Calculated properties

Q: What does HSE06 on r2SCAN geometries give for an In atom (bonded to 6 O; 3.96 Å from the defect) at an O vacancy (charge +2; the missing O was bonded to 2 In and 2 Zn; nearest metals Zn at 2.2 Å, Zn at 2.7 Å, In at 2.8 Å, In at 3.0 Å and Zn at 3.1 Å) in amorphous In-Zn oxide (In:Zn = 1:2) (remark: such values missed their lab check, which had only other elements; a learned potential made the glass)?
A: The quadrupole coupling C_Q of ¹¹⁵In is 159 MHz.

Task: estimate the HSE06 on r2SCAN geometries result for an In atom (with a share of the trapped electrons; neighbours O at 2.15, 2.15, 2.19 and 2.59 Å; nearest metal In at 2.78 Å; 3.63 Å from the defect) at interstitial H (charge -1; as a hydroxyl; nearest metals Zn at 2.4 Å, In at 2.5 Å, Zn at 2.8 Å, Zn at 2.8 Å and Zn at 2.9 Å) in amorphous indium zinc oxide with an atomic In:Zn ratio of 2:1 (remark: such values missed their lab check, which had only other elements; a learned potential made the glass; it may ionize in a larger cell; metals trap two of the electrons, and in HSE06 such forms are almost never as stable as charge +1; includes a lasting rearrangement of the glass).
Answer: quadrupole coupling C_Q of ¹¹⁵In -410 MHz and field-gradient asymmetry η 0.55